ZrBeB in I41md by r2SCAN -> crystal density 5.24 g/cm3, decomposition energy (negative if stable) 31 meV per atom, atomization energy per atom 5.85 eV per atom, electronic density of states at the Fermi level N(EF) 0.40 per eV per atom
C2 Ir1 La1 Th1 in I4mm by r2SCAN -> crystal density 10.34 g/cm3, decomposition energy (negative if stable) 230 meV per atom, atomization energy per atom 6.85 eV per atom, electronic density of states at the Fermi level N(EF) 0.42 per eV per atom
Al1 Ca1 N3 Si1 in Cc by r2SCAN -> crystal density 3.25 g/cm3, decomposition energy (negative if stable) -27 meV per atom, atomization energy per atom 5.65 eV per atom [observed: Al1 Ca1 N3 Si1 (Cmc21): density 3.26 g/cm³ (Eu2+-activated phosphor)]
CsGaCl4 in I41/a by r2SCAN+rVV10 -> crystal density 2.90 g/cm3, decomposition energy (negative if stable) 30 meV per atom, atomization energy per atom 3.33 eV per atom
Ag4 Si4 Y3 in Immm by r2SCAN -> crystal density 6.36 g/cm3, decomposition energy (negative if stable) 4 meV per atom, atomization energy per atom 4.40 eV per atom, electronic density of states at the Fermi level N(EF) 0.21 per eV per atom
Hg1 Rb1 S1 in I4/mmm by r2SCAN -> crystal density 4.21 g/cm3, decomposition energy (negative if stable) 55 meV per atom
Li1 Lu2 Pd3 in P4/mmm by PBEsol -> crystal density 10.71 g/cm3, electronic density of states at the Fermi level N(EF) 0.39 per eV per atom
Cd2Mn3O8 in C2/m by r2SCAN+U -> crystal density 5.86 g/cm3, decomposition energy (negative if stable) -43 meV per atom
Mo2Ir2C in R-3m by r2SCAN -> crystal density 15.08 g/cm3, decomposition energy (negative if stable) 158 meV per atom, atomization energy per atom 6.75 eV per atom, electronic density of states at the Fermi level N(EF) 0.62 per eV per atom
P2O3S2 in Ccc2 by r2SCAN+rVV10 -> crystal density 2.07 g/cm3, atomization energy per atom 4.46 eV per atom
H1 La3 Pb1 in Pm-3m by PBEsol -> crystal density 8.15 g/cm3, electronic density of states at the Fermi level N(EF) 1.26 per eV per atom
Ag1 B4 Li2 Mo1 in P-6m2 by r2SCAN -> crystal density 5.07 g/cm3, decomposition energy (negative if stable) 13 meV per atom, atomization energy per atom 4.86 eV per atom, electronic density of states at the Fermi level N(EF) 0.23 per eV per atom